the aqueous cleavage of the Si-O bond of SiF3-OH by H3PO4 with H3O⁺, 3 further explicit waters, etchant at 1 mol/L, its parts already together, associative path; ωB97M-V/SMD//B3LYP-D4 (remark: this method missed its lab check); Gibbs free energy barrier at 25 °C (largest rise from the reactants or any preceding minimum) 58.3 kJ mol⁻¹; log₁₀(k_TST/s⁻¹) per bond (25 °C, [preassociated etchant] = 1 M) 2.6
rutile GeO2 in P42/mnm, Ga on Ge's site next to Ga on Ge's site, charge 0, spin 1, about Cs symmetry, nucleus: Ge with 6 O at 1.82 to 1.93 Å, 1.93 Å from the atom with the most spin; DD-PBE0 on HSE06 geometries; C_Q(⁷³Ge) 19.2 MHz; Voronoi atomic spin population ρ -0.008 electrons
reaction Mo((CH3)3CN)2(N(CH3)2)2* → Mo((CH3)3CN)2(N(CH3)2)* + N(CH3)2* on Si-terminated Mo3Si(110); RPBE//rev-vdW-DF2 (remark: this method puts whole depositions too far uphill); reaction energy at infinite separation of the adsorbed species -1.28 eV
Al(CH2CHCH2)Cl2(ads) → Al(CH2CHCH2)Cl(ads) + Cl(ads) on Al-terminated NiAl(100); rev-vdW-DF2 (remark: this method missed its lab check); reaction barrier measured from the adsorbed reactant 0.06 eV; E_TS relative to the gas-phase reactant -3.24 eV
Ge dangling bond with mixed back-bonding (two Si, one Ge) near SiO2-covered relaxed Si0.5Ge0.5(001), 0.5 Å into the Si0.5Ge0.5 from interface 2, total charge 0, reaction: Ge-H + NH3 → Ge-NH2 + H2; RPBE + transition-state theory with a kT/h prefactor (remark: one path at one site in one model; an end point may not be fully relaxed; not checked against measurements); decadic logarithm of the ZPVE-corrected rate constant of the reverse reaction in s⁻¹ at 125 °C 10.6; decadic logarithm of the ZPVE-corrected rate constant of the reverse reaction in s⁻¹ at 400 °C 11.8
hafnium mononitride (HfN) in Fm-3m, no. 225, vacancy-mediated beryllium diffusion, occupying the N lattice site, associated with a missing N atom; r²SCAN; q_Bader(Be) at the transition state 0.24 e; m_Be at the TS 0 μB; relaxation volume ΔV_rel at the transition state 10.2 Å^3; closest Be-Hf contact in the saddle-point configuration 2.09 Å
ordered Hf0.5Zr0.5O2 in Pc, no. 7, gold at the hafnium position, polar orthorhombic phase, Hf and Zr in alternate (001) planes, charge 0, spin 1/2, about C1 symmetry, nucleus: O with 2 Hf at 2.04 to 2.12 Å and 1 Zr at 2.16 Å, 2.52 Å from the atom with the most spin; HSE06; p-orbital spin population in the atom's PAW sphere 0.046 electrons
In2O3 with an amorphous structure, O atom (neighbours In at 2.05 Å (which has 4 O), In at 2.09 Å (5 O), In at 2.10 Å (6 O); 2.91 Å from the defect) at an O vacancy (charge 0; the missing O was bonded to 4 In; nearest metals In at 1.9 Å, In at 2.1 Å, In at 2.3 Å, In at 2.8 Å and In at 3.9 Å), spectral broadening 1 eV, measured ZnO peak used as the energy calibration standard; r2SCAN with half a core hole (remark: such values missed their lab check; a learned potential made the glass; the structure isn't a minimum in HSE06; it may ionize in a larger cell); leading-edge position of the O K-edge XAS at σ_abs = 0.25 Mb 530.74 eV; O K-edge XAS intensity-weighted average energy (IWAE, 528–548 eV) 538.46 eV; energy position of peak 1 of 2 in the O K-edge X-ray absorption near-edge structure 533.9 eV; O K-edge photoabsorption peak location (no. 2 of 2) 539.6 eV
an O vacancy with added F near the interface of Al2O3 on 4H-SiC(0001), 0.8 Å into the amorphous Al2O3 from interface 1, the Si face, (0001), of 4H-SiC against Al2O3; HSE06 (remark: one site in one model; shallow levels aren't counted; includes a wider rearrangement of the stack); thermodynamically stable charge state with E_F at the 4H-SiC valence band maximum 1 e; thermodynamically stable charge state with the Fermi level at the 4H-SiC CBM -1 e
one F atom on suspended 1H-WSe2 monolayer with a closest-spaced top–bottom pair of Se vacancies; r2SCAN+rVV10 (remark: r2SCAN+rVV10 missed the one such barrier measured; bonds of the sheet break open; only between two bound sites, not for getting free; leaving the opening costs more); barrier to cross the sheet from the site where it first adsorbs 2.14 eV
interstitial O near the a-SiO2/a-InGaZnO4 interface (model 2), in a-InGaZnO4, 4.0 Å from interface 2, bonded to 2 In + 1 Zn for q = +2 and 2 In + 1 Zn for q = -2; HSE06 (remark: one site in one model; the glass itself may hold the carrier; the defect moves or rebonds away from this site; not converged with the cell's size; this method missed its lab check); E(0/-2) − E_V, with E_V of amorphous InGaZnO4 1.87 eV; energy from the 0/-2 transition level up to the amorphous InGaZnO4 CBM 0.75 eV; E(0/-2) − E_V, with E_V of amorphous SiO2 2.60 eV; energy from the 0/-2 transition level up to the amorphous SiO2 CBM 4.87 eV
protolytic elimination of HBr from TaBr5 + CH3SH to form Ta(CH3S)Br4 in the gas phase; ωB97M-V//ωB97X-D3(BJ) (remark: this method missed its lab check on transition metals' reaction enthalpies); heat of reaction ΔH at 298 K 16.5 kJ mol⁻¹; reaction Gibbs free energy (T = 100 °C, p = 1 bar) 21.6 kJ mol⁻¹; reaction Gibbs free energy (T = 200 °C, p = 1 bar) 22.9 kJ mol⁻¹; reaction Gibbs free energy (T = 300 °C, p = 1 bar) 24.1 kJ mol⁻¹; reaction Gibbs free energy (T = 400 °C, p = 1 bar) 25.2 kJ mol⁻¹
monoclinic hafnia in P2_1/c, no. 14, complex of scandium at the hafnium position and interstitial copper, net spin moment: 0 μB for charge 0, 1 μB for charge -1, metastable defect configuration for charge 0; HISS (remark: one charge is never the lowest (negative U); the host also self-traps holes; such values missed their lab check); full width at half maximum of the emission band at 0 K for hole capture at charge -1 0.56 eV
sublimation 1/2 Al2(C4H11OSi)2(CH2SiMe3)4(s) → AlC12H33OSi3(g) (C4H11OSi has SMILES C[Si](C)(C)C[O-], CH2SiMe3 has SMILES C[Si](C)(C)[CH2-]), molecular solid in P-1, primitive cell of 2 formula units, assumed to pack like the corresponding gallium compound; rev-vdW-DF2 (remark: this method missed its lab check on differences between like compounds; probably too high, as the crystal has no thermal expansion or disorder); entropy change on sublimation at 298 K and 1 bar 282 J/(mol K)
amorphous oxide of Ga and Zn in the atomic ratio 1:2, O atom (bonded to 2 Ga and 1 Zn; 3.61 Å from the defect) (the lower in coupling of 2 such) at an O vacancy (charge +2; the missing O was bonded to 4 Zn; nearest metals Zn at 2.2 Å, Zn at 2.6 Å, Zn at 2.8 Å, Ga at 3.1 Å and Zn at 3.3 Å); LAK on r2SCAN geometries (remark: such values missed their lab check; a learned potential made the glass; includes a lasting rearrangement of the glass; the sign means little, as η is near 1); electric quadrupole coupling constant C_Q of the O-17 nucleus -3.74 MHz
single Y atom adsorbed on Fe(100); RPBE; ΔE_ex (exchange with a surface atom) -0.403 eV
monoclinic arsenic tritelluride, lithium at the arsenic position, Wyckoff letter i, multiplicity 4, first shell of 3 Te, mean neighbour distance 2.67 Å, atoms exchanged with the pure elements; HSE06 (remark: not checked against measurements); ΔH_f (E_F = E_VBM + E_g/2) -1.28 eV; thermodynamically stable charge state at E_F = E_VBM + E_g/2 -2 e; defect formation energy at the valence band maximum (q = 0) -0.82 eV; defect formation energy at the valence band maximum (q = -2) -0.55 eV
gallium(III) arsenide (GaAs), gold at the gallium position, N↑ − N↓ equivalent to 1 μB at q = -1 and 0 μB at q = -2; r²SCAN; total mass-weighted distortion ΔQ (-1/-2) 2.20 amu^½ Å; maximum atomic displacement between charge states -1 and -2 0.07 Å
bilayer of H-WSTe (Te-W-S from the bottom) on H-WSTe (S-W-Te from the bottom) sliding from AbA BcB to AbA CaC stacking, stacking listed bottom to top, anions in uppercase; rev-vdW-DF2 (remark: not checked against measurements; sensitive to the choice of valence shells); interlayer E_bind 22.53 meV Å⁻²; barrier to relative in-plane translation of the layers 14.90 meV per unit cell; interlayer slip barrier per unit interface area 1.537 meV Å⁻²; interlayer shear strength 401 MPa
an extra C atom in amorphous W36Si14N50, mean over cells, without zero-point energy; RPBE on rescaled r2SCAN geometries (remark: not checked against measurements; a cell of the glass isn't fully settled; a most stable site has a host atom moved to another place, and a lower one may have been missed; the glass itself settled at a site, which makes this unsure; a learned potential made the glass); E_sol per atom at the most stable site, diamond reference 0.02 eV
CCHC adsorbed on Ir(211) precovered with 5.5 O per nm², 1.09 nm² cell; rev-vdW-DF2; sum of net atomic Bader charges over the adsorbate -0.60 e; ΔWF on adsorption -0.09 eV; highest harmonic wavenumber of the adsorbate 3070 1/cm
a Si dangling bond (backed by two Si and one Ge) near the interface of SiO2 on Si0.75Ge0.25(110) strained to Si, 0.8 Å into the Si0.75Ge0.25 from interface 2, total charge +1, reaction: Si-H + H on an anion → bare Si + H2; r2SCAN + transition-state theory with a kT/h prefactor (remark: one path at one site in one model; the H2 is bound to the site; the reactants have a lower arrangement; the same calculation in HSE06 missed its lab check); common logarithm of the forward rate coefficient in s⁻¹, with zero-point correction, at 125 °C 9.2; common logarithm of the forward rate coefficient in s⁻¹, with zero-point correction, at 400 °C 10.9
PZT 50/50 (Pb2ZrTiO6) in R3m, no. 160, niobium at the lead position, 3a site, 9-fold coordinated by O, average neighbour distance 2.77 Å, with elemental reservoirs; r2SCAN with HSE06 band edges (remark: a lower state may be missing; not checked against measurements); ΔH_f (E_F = E_VBM + E_g/2) -2.25 eV; thermodynamically stable charge state at E_F = E_VBM + E_g/2 3 e
Si vacancy near the interface of HfO2/SiO2 on Si (001), 4.4 Å inside the Si at interface 1, the upper (001) face against SiO2, a site bonded to 4 Si, Fermi level at Si VBM, with Si as reservoir; HSE06 (remark: one site in one model; the defect moves or rebonds away from this site; not converged with the cell's size; not checked against measurements); E_f (q = +2) 3.80 eV